Simulation summary

Compound, Space group, Functional, Result
InSbS3, "Cmc2_1, No. 36", LDA, E_form -0.61 eV/atom
Mg2Ge3S3Se2, "R-3m, No. 166", PBEsol, Θ_D (elastic) 383.5 K